* the reaction Ta((CH3)3CNH)(NH3)* → Ta(NH3)* + (CH3)3CNH* on N-terminated ε-TaN(10-11): rev-vdW-DF2 (remark: this method missed its lab check) activation barrier from the adsorbed reactant 0.93 eV
* dissociation of adsorbed Ti(C2H5)Cl3 into Ti(C2H4)Cl3* and H* on Al-terminated Al3Ti(110): RPBE//rev-vdW-DF2 (remark: the program warned about an electronic state; further bonds break past the saddle) activation barrier from the adsorbed reactant 0.84 eV
* HCO* → CO* + H* on Co/Si-terminated CoSi(100): rev-vdW-DF2 (remark: this method missed its lab check; the saddle is mainly another motion than the bond's breaking) activation barrier from the adsorbed reactant 0.49 eV
* the reaction Al(Me-amd)Cl2* → Al(Me-amd)Cl* + Cl* on Al-terminated RuAl(100), Me-amd: N,N'-dimethylacetamidinate: optB88-vdW//rev-vdW-DF2 (remark: the same calculation in rev-vdW-DF2 missed its lab check) activation barrier from the adsorbed reactant 0.46 eV, energy of the transition state relative to the gas-phase reactant -1.99 eV
* reaction Ti(N(CH3)2)Cp(NH)* → Ti(HN(CH3)2)CpN* on N/Ti-terminated TiN(100): rev-vdW-DF2 (remark: this method missed its lab check; further bonds break past the saddle) activation barrier from the adsorbed reactant 2.35 eV
* CH3CHC(O)CHCHCHCH(a) → CH2CHC(O)CHCHCHCH(a) + H(a) on the Ni(111) facet: rev-vdW-DF2 (remark: this method missed its lab check; close to its periodic image, so may depend on the cell's size) activation barrier from the adsorbed reactant 0.53 eV
* reaction Ru(dmpd)2* → Ru(dmpd)* + dmpd* on Ru(10-15), dmpd: 2,4-dimethylpentadienyl: rev-vdW-DF2 (remark: this method missed its lab check; DFT didn't follow the whole path) activation barrier from the adsorbed reactant 0.18 eV, energy of the transition state relative to the gas-phase reactant -4.50 eV
* CH3CCHCCH3* → CH3CCHCCH2* + H* on Al/Rh-terminated RhAl(110): rev-vdW-DF2 (remark: this method missed its lab check) activation barrier from the adsorbed reactant 0.34 eV
* CH3CHOH(a) → CH2CHOH(a) + H(a) on the Ir(111) facet: optB88-vdW//rev-vdW-DF2 (remark: the same calculation in rev-vdW-DF2 missed its lab check) activation barrier from the adsorbed reactant 0.68 eV
* reaction Ir(Cp)* → Ir(cyclo[CCHCHCHCH])* + H* on Al/Ir-terminated IrAl(110): optB88-vdW//rev-vdW-DF2 (remark: the same calculation in rev-vdW-DF2 missed its lab check) activation barrier from the adsorbed reactant 1.28 eV
* elementary step *BCl → *B + *Cl on Mo(111): optB88-vdW//rev-vdW-DF2 (remark: the same calculation in rev-vdW-DF2 missed its lab check; the saddle has no imaginary mode on a rigid slab; the saddle is mainly another motion than the bond's breaking) activation barrier from the adsorbed reactant 0.02 eV
* the reaction Rh(CH3C(O)CHC(CH2)O)(acac)* → Rh(acac)* + CH3C(O)CHC(CH2)O* on Rh(111), acac: acetylacetonate: rev-vdW-DF2 (remark: this method missed its lab check; DFT didn't follow the whole path) activation barrier from the adsorbed reactant 1.29 eV
* the reaction Al(N(CH3)2)3I* → Al(N(CH3)2)2I* + N(CH3)2* on Al/Sc-terminated Al3Sc(111): rev-vdW-DF2 (remark: this method missed its lab check) activation barrier from the adsorbed reactant 0.63 eV
* surface reaction SiH2N(C(CH3)(NCH3))(CH3)(ads) → Me-amd(ads) + SiH2(ads) on RhSi(011) (MnP structure, Si termination, b < a < c), Me-amd: N,N'-dimethylacetamidinate: r2SCAN+rVV10//rev-vdW-DF2 (remark: the same calculation in rev-vdW-DF2 missed its lab check) activation barrier from the adsorbed reactant 0.65 eV
* Mo(NH3)F4* dissociation to Mo(NH2)F4* and H* on the Mo/N termination of β-Mo2N(001): RPBE//rev-vdW-DF2 activation barrier from the adsorbed reactant 1.18 eV
* reaction Al(hfac)I* → Al(hfac)* + I* on Al-terminated θ-CuAl2(001), hfac: hexafluoroacetylacetonate: r2SCAN+rVV10//rev-vdW-DF2 (remark: the same calculation in rev-vdW-DF2 missed its lab check) activation barrier from the adsorbed reactant 0.82 eV
* the reaction CO2* → CO* + O* on Ni/Si-terminated NiSi(010) (axes b < a < c): optB88-vdW//rev-vdW-DF2 (remark: the same calculation in rev-vdW-DF2 missed its lab check) activation barrier from the adsorbed reactant 0.49 eV, energy of the transition state relative to the gas-phase reactant -0.57 eV
* cyclo[CH(SiCl3)CHCHCHCH]* → cyclo[CH(SiCl2)CHCHCHCH]* + Cl* on the Si-terminated (10-12) surface of TaSi2: r2SCAN+rVV10//rev-vdW-DF2 (remark: the same calculation in rev-vdW-DF2 missed its lab check) activation barrier from the adsorbed reactant 1.55 eV, energy of the transition state relative to the gas-phase reactant 0.07 eV
* splitting of CoH(PF2)(PF3)* into CoH(PF3)* + PF2* on the mixed aluminum/cobalt-terminated CoAl(110) surface: RPBE//rev-vdW-DF2 (remark: may include the slab's own magnetism) activation barrier from the adsorbed reactant 0.63 eV
* AlHF2(a) → AlHF(a) + F(a) on the W(110) facet: optB88-vdW//rev-vdW-DF2 (remark: the same calculation in rev-vdW-DF2 missed its lab check) activation barrier from the adsorbed reactant 0.58 eV, energy of the transition state relative to the gas-phase reactant -1.87 eV
* reaction Si(CH3)2(OCH(CH2N(CH3)2)(CH3))* → Si(CH3)(OCH(CH2N(CH3)2)(CH3))* + CH3* on Cu(111): rev-vdW-DF2 (remark: this method missed its lab check) activation barrier from the adsorbed reactant 1.09 eV
* reaction AlH3(N(CH3)3)* → AlH3* + N(CH3)3* on Al/Ni-terminated NiAl(110) precovered with 12.8 Al per nm², A = 0.94 nm²: rev-vdW-DF2 (remark: this method missed its lab check on clean surfaces' barriers; only an estimate, as no saddle converged) activation barrier from the adsorbed reactant 0.61 eV, energy of the transition state relative to the gas-phase reactant -0.46 eV
* the reaction CH2NH* → CH2N* + H* on Al-terminated Al3Ta(110): RPBE//rev-vdW-DF2 activation barrier from the adsorbed reactant 1.35 eV, energy of the transition state relative to the gas-phase reactant 0.54 eV
* the reaction H2* → 2 H* on Si-terminated tetragonal MoSi2(112) precovered with 3.2 CH per nm², 1.24 nm² cell: optB88-vdW//rev-vdW-DF2 (remark: the same calculation in rev-vdW-DF2 missed its lab check on clean surfaces' barriers; the surface itself rearranges) activation barrier from the adsorbed reactant 0.62 eV, reverse activation barrier from the separately adsorbed products 1.94 eV, energy of the transition state relative to the gas-phase reactant 0.52 eV